According to r2SCAN+rVV10, bcc tungsten(110) on rhombohedral magnesium cyanamide (01-12) (remark: this method failed a lab check: work of separation) has a work of separation of 1.08 J/m².
According to r2SCAN+rVV10, 1L-PtTe2 in contact with chromium(110) (remark: the sheet didn't stay whole) has a unrelaxed work of separation of 2.01 J/m², a spacing of 2.39 Å, a work function of the contact of 5.05 eV and a change of vacuum level on adding the sheet of -0.356 eV.
At the r2SCAN+rVV10 with HSE06 band edges level, palladium(001) in contact with Sr-terminated strontium stannate (010) shows an electron barrier of 0.899 eV.
At the r2SCAN+rVV10 level, 1L-MoS2 in contact with silver(111) shows a unrelaxed work of separation of 0.724 J/m², a spacing of 2.67 Å, a work function of the contact of 4.54 eV and a change of vacuum level on adding the sheet of 0.00879 eV.